Computed values

[r2SCAN meta-GGA] Ca2Au4Al3Sn in P-4m2: ħω_p = 5.13 eV, √⟨v_F²⟩ = 7.52 ×10⁵ m/s, interconnect figure of merit ρλ = 14.7 ×10⁻¹⁶ Ω m², lowest free-carrier plasma energy = 3.48 eV, maximum plasma frequency = 5.78 eV, electrical resistivity times electron mean free path (ρ·λ) for transport along the best axis = 11.6 ×10⁻¹⁶ Ω m²
[r²SCAN+rVV10] tetragonal rubidium hexachlorotechnetate (Rb2TcCl6) in I4/mmm: energy above the convex hull = 0.0 meV/atom, cohesion energy = 3.55 eV atom⁻¹, calculated density = 3.34 g/cm^3
[r2SCAN meta-GGA] rhombohedral Zr3Co8Ga in R3m: avg. Bader charge (Zr) = 1.47 e, avg. Bader charge (Co) = -0.54 e, avg. Bader charge (Ga) = -0.08 e
[r²SCAN + spin-orbit coupling] Ag2Cr2O7 in P-1: r2SCAN band gap with spin-orbit coupling = 1.49 eV
[r2SCAN meta-GGA] tetragonal YCoAl5 in P4/mmm: avg. Im ε_inter for λ from 800 to 2500 nm = 21
[r2SCAN meta-GGA] tetragonal Hf6ZnAl in P4/mmm: minimum Hf–Al interatomic distance = 3.04 Å, shortest Hf–Hf bond length = 3.04 Å, minimum Hf–Zn interatomic distance = 3.04 Å
[r2SCAN meta-GGA] tetragonal Sr2Pd4CuSb3 in P-4m2: optical absorption per unit volume of a small spherical particle in water between 400 and 700 nm = 27 μm²/μm³, optical absorption per unit volume of a small spherical particle in water between 700 and 1350 nm = 9.3 μm²/μm³
[r²SCAN+rVV10] monoclinic K5LiBr6 in C2/m: energy above the convex hull = 34 meV/atom, cohesion energy = 3.17 eV atom⁻¹, calculated density = 2.91 g/cm^3
[r2SCAN meta-GGA] tetragonal Cu3Ag5 in P4mm: Cu 3d orbital occupancy per atom = 9.8, band center ε_3d − EF of occupied Cu states = -2.69 eV, Ag 4d orbital occupancy per atom = 9.9, band center ε_4d − EF of occupied Ag states = -4.93 eV
[r²SCAN+rVV10] triclinic RePCl9 in P-1: minimum P–Cl interatomic distance = 1.94 Å, minimum Re–Cl interatomic distance = 2.30 Å
[r2SCAN meta-GGA] orthorhombic Ba2NiSn3 in Fmmm: DOS at EF = 0.63 per eV per atom
[r²SCAN+rVV10 shifted to the HSE06 gap] orthorhombic AgGaTeS in I2_12_12_1: long-wavelength limit of the optical refractive index n∞ = 2.76, high-frequency dielectric constant = 7.61, index of refraction n for 589 nm light = 3.11, birefringence Δn at long wavelengths = 0.042, birefringence Δn at 589 nm = 0.124, energy at which direct absorption first reaches 1 per micrometre = 1.75 eV